Simulation summary

When the nearest metal to an H on metal at an O vacancy holding one H (charge +1) in a-InGaZnO<sub>4</sub> cooled at a rate of 3 × 10¹² K/s is calculated with LAK on r²SCAN geometries (remark: such values missed their lab check; a learned potential made the glass; some sites include a lasting rearrangement of the glass), the size of the quadrupole coupling C_Q of ⁶⁷Zn (mean over 7 sites where that is Zn) is 22.6 MHz, the size of the quadrupole coupling C_Q of ⁶⁷Zn (lowest of 7 sites where that is Zn) is 9.7 MHz, the size of the quadrupole coupling C_Q of ⁶⁷Zn (highest of 7 sites where that is Zn) is 30.2 MHz and the scatter (1σ) of the size of the quadrupole coupling C_Q of ⁶⁷Zn (over 7 sites where that is Zn) is 7.0 MHz.
We ran r²SCAN + T-matrix and Boltzmann transport on gallium substituting for carbon in β-silicon carbide (charge -1, no free-carrier scattering, 1e20 defects/cm³) (remark: this method missed its lab check on dopants that give free carriers; the defect's scattering is probably a little low; may not be converged in the phonon mesh) and found that its lattice thermal conductivity at 300 K (free paths limited by boundaries to 20 nm) is 28.1 W/(m K), its lattice thermal conductivity at 300 K (free paths limited by boundaries to 100 nm) is 58.5 W/(m K) and its lattice thermal conductivity at 300 K (free paths limited by boundaries to 1000 nm) is 95.6 W/(m K).
When gaseous Sc(N(CH3)2)3 (10 Pa in 100 Pa of N2) is calculated with ωB97M-V//PBE0-D3(BJ) (remark: not checked against measurements), the log10 of the equilibrium fraction of formula units that are monomers (100 °C) is -11.0, the log10 of the equilibrium fraction of formula units that are monomers (200 °C) is -7.2, the log10 of the equilibrium fraction of formula units that are monomers (300 °C) is -4.8 and the log10 of the equilibrium fraction of formula units that are monomers (400 °C) is -3.1.
We ran LDA on polar orthorhombic (Pca21) Hf<sub>0.5</sub>Zr<sub>0.5</sub>O<sub>2</sub> with Al on 6.25% of the cation sites and compensating vacancies on 1.56% of the O sites ((001) film at -2% biaxial strain, one quasi-random Hf15Zr15Al2O63 cell) (remark: not checked against measurements) and found that its mean static permittivity (at fixed strain) is 23.2, its static permittivity normal to the film (at fixed strain) is 27.2, its mean optical permittivity is 5.23, its static permittivity along the long axis a (at fixed strain) is 19.3, its static permittivity along b (at fixed strain) is 23.3 and its static permittivity along the polar axis c (at fixed strain) is 27.2.
When the reaction BCl3(g) + H* → BCl2* + HCl(g) (exchange with a surface group; the two bonds swap partners) at a surface Si atom that is rebonded to a step on H-covered Si(001)-2×1 with rebonded SB steps (4.73 nm² cell) is calculated with r²SCAN+rVV10, the length of the new B-Si bond in the product is 2.00 Å.
When CH<sub>3</sub>NH<sub>2</sub>* → CH<sub>2</sub>NH<sub>2</sub>* + H* on Ru(10-11) is calculated with rev-vdW-DF2, the C-H distance in the transition state (breaking bond) is 1.48 Å, the magnitude of the transition state's imaginary frequency (rigid slab) is 986 cm-1, the net Bader charge on the adsorbate in the transition state is -0.01 e and the zero-point correction to the forward barrier is -0.16 eV.
We ran r2SCAN on an O atom (bonded to 1 In and 2 Ga; 3.30 Å from the defect) at an O vacancy holding one H (charge +1; as H on metal; the missing O was bonded to 2 In, 1 Ga and 1 Zn; nearest metals Ga at 1.7 Å, In at 2.1 Å, In at 2.6 Å, Zn at 2.6 Å and Ga at 3.7 Å) in amorphous mixed oxide of indium, gallium and zinc in the atomic proportions 1:3:2 (remark: such values missed their lab check; a learned potential made the glass) and found that its quadrupole coupling C_Q of ¹⁷O is 4.51 MHz and its field-gradient asymmetry η is 0.35.
When the reaction O-[C3H9Si]* + AlMe2(OiPr) → O-AlMe(OiPr)* + [C3H9Si]Me (AlMe2(OiPr) = isopropoxodimethylaluminium) at a full inhibitor layer of (dimethylamino)trimethylsilane (bound by SiMe3(NMe2) + H* → SiC3H9* + C2H7N; 2.8 per nm²) on amorphous SiO<sub>2</sub> with 4.1×10¹⁴ OH/cm² (1.45 nm² cell) is calculated with r²SCAN+rVV10 (remark: not checked against measurements; one patch of a glass that a learned potential made; the slab has a lower form), the transition-state energy (relative to the separated reactants) is 0.96 eV, the activation barrier (from the adsorbed state) is 1.63 eV, the reaction energy (from the separated reactants to the adsorbed products) is -1.01 eV and the reaction energy (from the separated reactants to the separated products) is -0.54 eV.
We ran r2SCAN on polar orthorhombic (Pca21) ZrO2 with Ca on 3.12% of the cation sites and compensating vacancies on 1.56% of the O sites ((001) film at +1% biaxial strain, one quasi-random Zr31CaO63 cell, single domain, axis 1 the long one and 3 along the polarization as counted from fluorite) (remark: not checked against measurements) and found that its piezoelectric constant e33 is -1.62 C/m², its piezoelectric constant e31 is -2.28 C/m², its piezoelectric constant e32 is -1.96 C/m², its piezoelectric constant e15 is -0.41 C/m² and its piezoelectric constant e24 is 0.61 C/m².
We ran r2SCAN on an O atom (bonded to 3 In; 2.49 Å from the defect) at interstitial H (charge -1; as a hydroxyl; nearest metals In at 2.5 Å, In at 2.5 Å, In at 2.6 Å, In at 2.8 Å and In at 2.8 Å) in In<sub>2</sub>O<sub>3</sub> in the amorphous state (remark: such values missed their lab check; a learned potential made the glass; it may ionize in a larger cell; metals trap two of the electrons, and in HSE06 such forms are almost never as stable as charge +1; includes a lasting rearrangement of the glass) and found that its quadrupole coupling C_Q of ¹⁷O is 3.68 MHz and its field-gradient asymmetry η is 0.28.
We ran transition-state theory on rev-vdW-DF2//r²SCAN+rVV10 on the reaction HfCp(NMe2)3 → C11H22HfN3* + H* (by C-H scission; HfCp(NMe2)3 = (cyclopentadienyl)tris(dimethylamido)hafnium) at a full inhibitor layer of benzotriazole (bound by benzotriazole → C6H4N3* + ½ H2; 4.7 per nm²), less one molecule per cell, on bare (111) face of copper (1.48 nm² cell, gas at 10 Pa) (remark: not checked against measurements; a product has no bond to the surface, and might desorb; the inhibitors move aside, over an unknown barrier; with estimated vibrations) and found that its log10 of the reverse rate constant in s⁻¹ (250 °C) is -3.9.
We ran binary-encounter-Bethe (BEB) theory on Hartree-Fock orbitals with an ωB97M-V threshold on gaseous TaF5(AsH3) (name: (arsine)pentafluorotantalum) (remark: not checked against measurements; Hartree-Fock's electronic state may differ from DFT's) and found that its total electron-impact ionization cross section at 12 eV is 0.0277 Å², its total electron-impact ionization cross section at 15 eV is 0.342 Å², its total electron-impact ionization cross section at 20 eV is 1.79 Å², its total electron-impact ionization cross section at 30 eV is 5.68 Å², its total electron-impact ionization cross section at 50 eV is 9.60 Å² and its total electron-impact ionization cross section at 70 eV is 11.1 Å².